DFT results

With PBE0-D3(BJ)/SMD//B3LYP-D4, we obtain for the HF₂⁻-induced splitting of the Si–N bond of the water-solvated silicon nitride cluster Si(OH)₂F-NHSiH₃ (extra explicit waters: 3, etchant: 1 M, mechanism: associative) (remark: this method missed its lab check) a Gibbs energy of the reactant complex relative to the separated reactants (25 °C) of 3.2 kJ/mol, a Gibbs energy of the first transition state relative to the separated reactants (Si-F forms and H transfer, 25 °C) of 37.2 kJ/mol, a Gibbs energy of the first intermediate relative to the separated reactants (adduct, 25 °C) of 9.0 kJ/mol, a Gibbs energy of the second transition state relative to the separated reactants (2 H transfers, 25 °C) of 25.5 kJ/mol, a Gibbs energy of the second intermediate relative to the separated reactants (adduct, 25 °C) of -3.4 kJ/mol and a Gibbs energy of the third transition state relative to the separated reactants (Si-N breaks, 25 °C) of -1.1 kJ/mol.

Calculations on OH adsorbed on Co/Si-terminated CoSi2(110) with r2SCAN+rVV10//rev-vdW-DF2 (remark: the same calculation in rev-vdW-DF2 missed its lab check) yield a formation energy (against H2O(g) and H2(g)) of -1.13 eV.

Calculations on an O atom (bonded to O, and to 2 Ir of the surface) of intact adsorbed O3 on Ir(111)-(2×2)-O (θ = 1/4, fcc sites) (θ = 0.98 nm⁻²) with PBEsol ΔSCF on r2SCAN+rVV10 geometries (remark: not checked against measurements; at best metastable, as a reacted form is lower) yield a core-level O 1s binding-energy shift (relative to O bonded to O in gaseous O3, after adding the adsorbate-free surface's work function) of -4.10 eV.

Calculations on gaseous Hf(NH2)3(NMe2) (name: triamido(dimethylamido)hafnium) with binary-encounter-Bethe (BEB) theory on Hartree-Fock orbitals with an ωB97M-V threshold (remark: not checked against measurements; Hartree-Fock's electronic state may differ from DFT's) yield a total electron-impact ionization cross section at 10 eV of 0.396 Å², a total electron-impact ionization cross section at 12 eV of 1.35 Å², a total electron-impact ionization cross section at 15 eV of 3.23 Å², a total electron-impact ionization cross section at 20 eV of 7.41 Å², a total electron-impact ionization cross section at 30 eV of 13.5 Å² and a total electron-impact ionization cross section at 50 eV of 18.6 Å².

Calculations on the dissociation of SiIOC(CH₃)(CHC(CH₃)(O))* into acac* and SiI* on Si-terminated NiSi₂(111) (acac: acetylacetonate) with rev-vdW-DF2 yield a O-Si distance in the transition state (breaking bond) of 2.25 Å, a magnitude of the transition state's imaginary frequency (rigid slab) of 129 cm-1, a net Bader charge on the adsorbate in the transition state of -1.13 e and a zero-point correction to the forward barrier of -0.06 eV.

With optB88-vdW//rev-vdW-DF2, we obtain for the reaction Ta(N(CH3)2)5(g) + 3 Al(CH3CH(CH2)CH3)3(g) → Al3Ta(s) + 9/2 CH3CH(CH3)CH3(g) + 9/2 CH3C(CH2)CH3(g) + 5 CH3NCH2(g) + 5/2 H2(g) (remark: this method missed its lab check, putting depositions too far uphill) an electronic reaction energy of 6.45 eV, a reaction free energy with each gas at 1 bar (200 °C) of -3.64 eV, a reaction free energy with each gas at 1 bar (300 °C) of -5.51 eV and a reaction free energy with each gas at 1 bar (400 °C) of -7.36 eV.

With scalar-relativistic r2SCAN, we obtain for an isolated pair of neutral Si and Rh atoms (lowest electronic state found, spin-unrestricted) a net number of unpaired spins (1.1 Å apart) of 1, a net number of unpaired spins (1.2 Å apart) of 1, a net number of unpaired spins (1.3 Å apart) of 1, a net number of unpaired spins (1.4 Å apart) of 1, a net number of unpaired spins (1.5 Å apart) of 1 and a net number of unpaired spins (1.6 Å apart) of 1.

With DFT-r2SCAN, we obtain for an O atom (bonded to 3 In and 1 Ga; 2.69 Å from the defect) at interstitial H (charge -1; as H on metal; nearest metals In at 1.8 Å, In at 2.2 Å, In at 2.5 Å, In at 3.0 Å and In at 3.2 Å) in amorphous ternary oxide containing indium and gallium in a mole ratio of 2 to 1 (remark: not checked against measurements; a learned potential made the glass; usually not the lowest form at this charge; includes a lasting rearrangement of the glass; without the cell's charged background, about 0.2 eV higher per unit of positive charge; with the core hole its sign may differ) an initial-state O 1s binding-energy shift (relative to its element's mean in the defect-free film) of 0.07 eV and an initial-state O 1s binding-energy shift (relative to the same atom without the defect) of -0.01 eV.

Calculations on a bilayer of WSSe (Se-W-S from the bottom) on WSe2 midway between AbA BcB and AbA CaC stacking (stacking notation starts at the bottom, capitals mark anions, common in-plane lattice imposed on the layers) with DFT (LDA) (remark: not checked against measurements) yield an energy relative to AbA BcB stacking of 17.05 meV per unit cell, an interlayer spacing between the facing atomic planes of 3.248 Å and an electrostatic potential step (vacuum above minus below) of -686.5 mV.

Calculations on 1/3[1̄21̄0](101̄0) slip in Mg [P6₃/mmc, hexagonal] with LDA on r2SCAN geometries (remark: not checked against measurements) yield a unstable stacking fault energy (relaxed only along the normal) of 220 mJ/m².

Calculations on Ir 4-atom cluster on α-cristobalite SiO₂(101) with 4.9 Cl per square nanometre (lowest-energy geometry found, no chemical reaction with the support) with rev-vdW-DF2 (remark: the same calculation in r2SCAN+rVV10 missed its lab check; a much lower form may have been missed; rests on an intact structure that is metastable against reacting with the surface; a cluster reacted with the surface in this method; the flat form may be barely stable, or a saddle; the heaped form may be barely stable, or a saddle) yield a binding energy per atom against isolated adatoms (positive if bound) of 2.28 eV, an energy to detach one atom as an isolated adatom of 3.83 eV, an energy per atom relative to the bulk metal of 3.66 eV and a binding energy per atom against free atoms (positive if bound) of 4.05 eV.

Calculations on Pt-site Ag impurity at the 60° dislocation (b = 1/2⟨110⟩) in Pt [Fm3̄m, cubic] (b = 1/2⟨110⟩, ξ ∥ ⟨110⟩, (111) glide plane, defect repeated periodically every 8.3 Å along the line) with r2SCAN on PBEsol geometries (remark: this method missed its lab check in other metals) yield a binding energy to the dislocation (positive if they attract) of 0.23 eV.

With RPBE on rescaled rev-vdW-DF2 geometries, we obtain for Si-terminated tetragonal WSi₂(112) with Sn substituted for one first-layer Si atom (remark: the same calculation in rev-vdW-DF2 missed its lab check on pure metals) a substitution energy (Sn taken from solid α-Sn, Si returned to solid Si) of -0.47 eV and a segregation energy (from the like site 4.4 Å deep, negative if this site is favored) of -2.65 eV.

Calculations on gaseous CH2CCHC(CH2)OH (p = 10 Pa, p(N₂) = 100 Pa) with unimolecular rate theory on PBE0-D3(BJ) (remark: the same calculation in ωB97M-V missed its lab check on main-group rates; faster routes may be missing) yield a log10 of the total one-step unimolecular decomposition rate in s⁻¹ (100 °C) of -27.0, a log10 of the total one-step unimolecular decomposition rate in s⁻¹ (200 °C) of -18.5, a log10 of the total one-step unimolecular decomposition rate in s⁻¹ (300 °C) of -12.8, a log10 of the total one-step unimolecular decomposition rate in s⁻¹ (400 °C) of -8.7 and a temperature at which the total one-step unimolecular decomposition rate reaches 0.01 s⁻¹ of 640 °C.

With CCSD(T)//ωB97X-D3(BJ), we obtain for the gas-phase dissociative ionization e⁻ + AlH3(NHMe2) → AlH3 + HNMe2⁺ + 2 e⁻ (remark: not checked against measurements) a thermochemical threshold energy at 0 K of 9.68 eV.

With rev-vdW-DF2, we obtain for Ag_2/ML-MoS₂ (ML = monolayer) (lowest-energy geometry found, no chemical reaction with the support) (remark: the same calculation in r2SCAN+rVV10 missed its lab check) a binding energy per atom against isolated adatoms (positive if bound) of 0.52 eV, an energy to detach one atom as an isolated adatom of 1.04 eV, an energy per atom relative to the bulk metal of 1.53 eV and a binding energy per atom against free atoms (positive if bound) of 1.23 eV.

Calculations on one Sb adatom on unsupported graphene with a divacancy whose 4 edge carbons are replaced in alternation by N and O with RPBE on r2SCAN+rVV10 geometries (remark: the same calculation in r2SCAN+rVV10 missed its lab check) yield a binding energy (at its deepest site, against the free atom, positive if bound) of 0.43 eV, an energy relative to the free atom (at the transition state for passing through) of 2.09 eV, an energy relative to an adatom on the pristine sheet (at its deepest site) of -0.52 eV and an energy relative to an adatom on the pristine sheet (at the transition state for passing through) of 2.00 eV.

Calculations on a short-circuited SrRuO₃/BaTiO₃/SrRuO₃ (001) capacitor with a tetragonal P4mm film and RuO₂-terminated electrodes (9 cation planes thick, ending in BaO, cubic perovskite SrRuO3 strained to fit the film, abrupt single-domain model, polarity named as it started) with LDA on r2SCAN+rVV10 geometries (remark: not checked against measurements; the film is so thin that its interfaces distort its middle; the film lost most of its polarization as it relaxed) yield an out-of-plane electric field in the film (negative if it opposes the polarization) of -0.4 MV/cm.

Calculations on the decomposition of adsorbed Ru(acac)2 to adsorbed Ru(CH₃C(O)CHC(CH₂)O)(acac) and adsorbed atomic hydrogen on Ru(101̄5) (acac: acetylacetonate) with harmonic transition-state theory on r2SCAN+rVV10//rev-vdW-DF2 (remark: the same calculation in rev-vdW-DF2 missed its lab check on barriers) yield a log10 of the forward rate constant in s⁻¹ (200 °C) of 10.4, a log10 of the forward rate constant in s⁻¹ (300 °C) of 10.7, a log10 of the forward rate constant in s⁻¹ (400 °C) of 10.9 and a log10 of the backward rate constant in s⁻¹ (300 °C, per site at unit coverages) of 2.9.

With HSE06 on r2SCAN+rVV10 geometries, we obtain for Hf₀.₅Zr₀.₅O₂:Al,Ta (3.12 and 3.12 cat%, respectively) in the monoclinic P21/c phase (σ = 0, single SQS configuration, Hf₁₅Zr₁₅AlTaO₆₄) (remark: not checked against measurements) a highest filled level relative to the polar Pca21 phase's (aligned at the anions) of 0.00 eV and a lowest empty level relative to the polar Pca21 phase's (aligned at the anions) of -0.08 eV.

With ωB97M-V/SMD//B3LYP-D4, we obtain for the aqueous cleavage of the Si-O bond of Si(CH3)3-OSiH3 (a cluster model of a low-k organosilicate) by water (helped by ethylenediamine) (3 further explicit waters, etchant at 1 mol/L, associative path) (remark: this method missed its lab check) a Gibbs energy of the reactant complex relative to the separated reactants (25 °C) of 23.1 kJ/mol, a Gibbs energy of the first transition state relative to the separated reactants (Si-O forms and H transfer, 25 °C) of 87.1 kJ/mol, a Gibbs energy of the intermediate relative to the separated reactants (adduct, 25 °C) of 80.4 kJ/mol, a Gibbs energy of the second transition state relative to the separated reactants (Si-O breaks, 25 °C) of 85.0 kJ/mol and a Gibbs energy of the product complex relative to the separated reactants (25 °C) of 29.7 kJ/mol.

With RPBE + Boltzmann transport, we obtain for B2 AlPd (remark: the same calculation in r2SCAN missed its lab check) a phonon-limited resistivity at 295 K of 8.36 μΩ cm, a phonon-limited resistivity at 373 K of 10.7 μΩ cm and a phonon-limited resistivity at 673 K of 19.6 μΩ cm.

Calculations on a surface N atom (bonded to 3 Al, and to Hf of the adsorbate; 1.8 Å below the adsorbate-free surface's top heavy atom) beside the adsorbed product of the step N-H* + N-Hf(NH2)3* → (N)2Hf(NH2)2* + NH3 (earlier: HfCl4 binds at N-H and loses Cl as HCl, then NH3 replaces the grafted group's Cl with NH2, releasing HCl (three times)) on (101̄0)-oriented AlN whose outermost Al atoms each carry one NH₂ and whose outermost N atoms each carry one H (θ = 1.08 nm⁻²) with HSE06 ΔSCF on r2SCAN+rVV10 geometries (remark: its lab check passed, but had no case like this; the product may have lower forms) yield a core-level N 1s binding energy (from the vacuum level of the adsorbate-free surface, calibrated to one measured line) of 400.66 eV and a core-level N 1s binding-energy shift (relative to the substrate's own line) of -0.28 eV.

With DFT-r2SCAN, we obtain for the Σ35 (513)[11-2] symmetric tilt grain boundary in diamond-cubic Si (remark: not checked against measurements) a work of separation of 2.96 J/m².